Calculated properties

| compound | symmetry | case | method | remark | Seebeck coefficient at 600 K (doping 1e+18 per cm³) [μV/K] | Seebeck coefficient at 600 K (doping 1e+19 per cm³) [μV/K] | Seebeck coefficient at 600 K (doping 1e+20 per cm³) [μV/K] | Seebeck coefficient at 600 K (doping 1e+21 per cm³) [μV/K] |
|---|---|---|---|---|---|---|---|---|
| LaScMoO6 | P312 | holes | HSE06+SOC | - | 791 | 593 | 395 | 201 |
| UB2O6 | C2/c | electrons | HSE06+SOC | The electrons are so heavy that they may hop rather than move in bands, which the calculation assumes | -952 | -754 | -555 | -356 |
| sodium metathioborate | R-3c | positive charge carriers (holes) | r2SCAN+SOC | - | 623 | 426 | 239 | 92 |
| Ag2ZnGeTe4 | I-4 | electrons | HSE06+SOC | - | -491 | -302 | -142 | -54 |
| N3Sr2V | Cmce | n-type conduction | HSE06+SOC | - | -593 | -396 | -208 | -67 |
| Nb3Sb2Te5 | I-43m | n-type conduction | r2SCAN+SOC | The undoped crystal's own electrons and holes change the coefficient by 10 μV/K or more up to 10¹⁹ per cm³ at 900 K, and the second set's often at heavier doping and lower temperature too. Those values hang on the gap, and on giving electrons and holes the same relaxation time. r2SCAN usually makes a gap too narrow. HSE06 gives these bands a gap of 1.17 eV | -671 | -474 | -281 | -98 |
| Sb4Se3 | R-3m | electrons | HSE06+SOC | - | 24 | -15 | -152 | -51 |
| yttrium fluoride | P6_3/m | n-type conduction | r2SCAN+SOC | - | -691 | -493 | -300 | -149 |
| Li2O | Pnma | holes | HSE06+SOC | - | 785 | 587 | 390 | 204 |
| Al2As2Cs2O9 | P-1 | positive charge carriers (holes) | r2SCAN+SOC | The holes are so heavy that they may hop rather than move in bands, which the calculation assumes | 838 | 639 | 441 | 243 |
| Mg2N3Ta | C2/m | n-type conduction | HSE06+SOC | - | -499 | -305 | -145 | -74 |
| KAlAs2O7 | P-1 | holes | HSE06+SOC | The holes are so heavy that they may hop rather than move in bands, which the calculation assumes | 764 | 565 | 367 | 166 |